Formula; System; Theory; Remark; Result
amorphous-phase Ga₂O₃; "Ga atom (bonded to 5 O; to 4 O without the defect; 3.20 Å from the defect) at an O vacancy (charge +2; the missing O was bonded to 3 Ga; nearest metals Ga at 1.9 Å, Ga at 2.4 Å, Ga at 2.7 Å, Ga at 3.0 Å and Ga at 3.2 Å)"; HSE06 on r2SCAN geometries; "such values missed their lab check; a learned potential made the glass"; quadrupole coupling C_Q of ⁷¹Ga -16.6 MHz
amorphous-phase In₂O₃; "O atom (bonded to 3 In; 3.41 Å from the defect) at interstitial H (charge -1; as H on metal; nearest metals In at 1.7 Å, In at 3.1 Å, In at 3.1 Å, In at 3.2 Å and In at 3.5 Å)"; r2SCAN; "not checked against measurements; a learned potential made the glass; usually not the lowest form at this charge; includes a lasting rearrangement of the glass; without the cell's charged background, about 0.2 eV higher per unit of positive charge; with the core hole its sign may differ"; "initial-state O 1s binding-energy shift (relative to its element's mean in the defect-free film) -0.22 eV; initial-state O 1s binding-energy shift (relative to the same atom without the defect) 0.06 eV"
amorphous In-Ga-Zn oxide (In:Ga:Zn = 5:1:3); "O atom (bonded to 3 In and 1 Zn; 2.44 Å from the defect) at an O vacancy (charge +2; the missing O was bonded to 2 In and 2 Zn; nearest metals In at 2.1 Å, Zn at 2.2 Å, In at 2.6 Å, Zn at 2.8 Å and In at 3.4 Å)"; r2SCAN; "not checked against measurements; a learned potential made the glass; without the cell's charged background, about 0.2 eV higher per unit of positive charge; with the core hole its sign may differ"; "initial-state O 1s binding-energy shift (relative to its element's mean in the defect-free film) 0.66 eV; initial-state O 1s binding-energy shift (relative to the same atom without the defect) 0.63 eV"
polar orthorhombic (Pca21) ZrO2 with Sr on 6.25% of the cation sites and Nb on 12.5% of the cation sites; stress-free, one quasi-random Zr26Nb4Sr2O64 cell, uniform polarization reversal with oxygen crossing the cation planes, through Pbcm; HSE06 on r2SCAN+rVV10 geometries; not checked against measurements; switching barrier 143.0 meV per formula unit
initially bare α-Al₂O₃(11̄02) slab carrying 8.2 adsorbed HF per nm²; surface area of 1.22 nm² per cell; r2SCAN+rVV10; from a provisional projection; "mean H-O ICOHP (added H bonded to 1 O) -9.03 eV; mean H-O bond order ICOBI (added H bonded to 1 O) 0.74"
β-Si3N4(0001) with 6.0 NH2 and 6.0 NH per nm²; "band of the bend of CH bonded to two C (mixed with the skeletal bend at C bonded to two C and Si; the 8th highest in wavenumber of 9 such; one mode per cell) at the reacting site after the step N-H* + SiPh(OMe)3 → N-SiPh(OMe)2* + MeOH, 1.5 nm² cell"; r2SCAN+rVV10; "not checked against measurements; the product may have lower forms"; infrared intensity (per cell, field normal to the surface) 7.5 km/mol
shorted Hf₀.₅Zr₀.₅O₂-based FeCAP (Pca21 phase, (111) orientation) with Ir(111) electrodes; 6 cation planes thick, ordered alloy, fcc Ir strained to fit the film, abrupt single-domain model, polarization counted from cubic fluorite, with 1 O added for each outermost cation at its top interface, polarized toward the top interface, at the interface that the polarization points away from; r2SCAN+rVV10; not checked against measurements; "areal density of contacts from the film's O to the electrode's Ir 8.8 per nm²; shortest length of contacts from the film's O to the electrode's Ir 1.98 Å; mean length of contacts from the film's O to the electrode's Ir 2.14 Å; areal density of contacts from the film's Hf to the electrode's Ir 15.5 per nm²; shortest length of contacts from the film's Hf to the electrode's Ir 3.02 Å; mean length of contacts from the film's Hf to the electrode's Ir 3.46 Å"
adsorbate-free Cu (111) facet; "surface Cu atom (bonded to 9 Cu, and to 2 C of the adsorbate; 0.2 Å above the adsorbate-free surface's top heavy atom) beside intact adsorbed (1,3-cyclohexadiene)(methylcyclopentadienyl)iridium, coverage = 0.67/nm2"; RPBE ΔSCF on r2SCAN+rVV10 geometries; "its lab check passed, but had no case like this; partly dissociated, with a bond stretched by over 18%"; "core-level Cu 2p3/2 binding energy (from the Fermi level, calibrated to one measured line) 932.74 eV; core-level Cu 2p3/2 binding-energy shift (relative to the substrate's own line) -0.07 eV"